Computed values

Within r²SCAN+rVV10 on r²SCAN geometries, an added aluminum atom in borosilicate glass with B:Si = 4:15 (q = +1, mean over supercells) (remark: not checked against measurements; the glass is a bond-switching model) is found to have a barrier for 10 Å migration out of its deepest site of 2.63 eV.